Off-center substitutional Cl at the Mo site in tetragonal pentamolybdenum trisilicide (Mo₅Si₃) (#140) (Mo(16k)) was studied in r²SCAN (remark: not checked against measurements), where its formation energy relative to the most stable Cl site in the extreme Mo-rich limit, where a native defect has zero formation energy equals 1.26 eV, its formation energy relative to the most stable Cl site in the extreme Si-rich limit, where a native defect has zero formation energy equals 0.06 eV and its relative formation energy of Cl (most stable site = 0) at chemical potentials midway between the two limits equals 0.06 eV.
Within PBEsol, Cl on Al's site in Ni2Al3 (P-3m1) (the 2d Al site) (remark: not checked against measurements) is found to have a formation energy relative to the most stable Cl site in the extreme Ni-rich limit, where a native defect has zero formation energy of 0.35 eV, a formation energy relative to the most stable Cl site in the extreme Al-rich limit, where a native defect has zero formation energy of 1.87 eV and a relative formation energy of Cl (most stable site = 0) at chemical potentials midway between the two limits of 1.11 eV.
An interstitial Cl atom (Clᵢ) in tetragonal tungsten disilicide (WSi₂) (#139) was studied in PBEsol (remark: not checked against measurements; may not be converged with the cell's size), where its formation energy relative to the most stable Cl site in the extreme W-rich limit, where a native defect has zero formation energy equals 6.09 eV, its formation energy relative to the most stable Cl site in the extreme Si-rich limit, where a native defect has zero formation energy equals 5.69 eV and its relative formation energy of Cl (most stable site = 0) at chemical potentials midway between the two limits equals 4.77 eV.
Within RPBE, substitutional Cl (Cl_Ag) in cubic silver (Ag) (#225) (remark: not checked against measurements) is found to have a formation energy relative to the most stable Cl site of 0.00 eV.
Within r²SCAN, Cl on Rh's site in RhAl (Pm-3m) (remark: not checked against measurements) is found to have a formation energy relative to the most stable Cl site in the extreme Rh-rich limit, where a native defect has zero formation energy of 1.64 eV, a formation energy relative to the most stable Cl site in the extreme Al-rich limit, where a native defect has zero formation energy of 0.00 eV and a relative formation energy of Cl (most stable site = 0) at chemical potentials midway between the two limits of 0.00 eV.